Simulation summary

r2SCAN run on orthorhombic Au14ZnGa in Cmmm, orthorhombic finished: mean interband ε2 from 800 to 2500 nm = 26
r2SCAN run on orthorhombic Ni14ZnGa in Amm2, orthorhombic finished: nearest neighbours (Ni–Ga) = 2.46 Å, nearest neighbours (Ni–Ni) = 2.46 Å, nearest neighbours (Ni–Zn) = 2.47 Å